Task: estimate the r²SCAN with spin–orbit coupling result for electrons in Sr$_2$SeS [P4/mmm].
Answer: Seebeck coefficient at 900 K (doping 1e+18 per cm³) -637 μV/K, Seebeck coefficient at 900 K (doping 1e+19 per cm³) -439 μV/K, Seebeck coefficient at 900 K (doping 1e+20 per cm³) -246 μV/K and Seebeck coefficient at 900 K (doping 1e+21 per cm³) -88 μV/K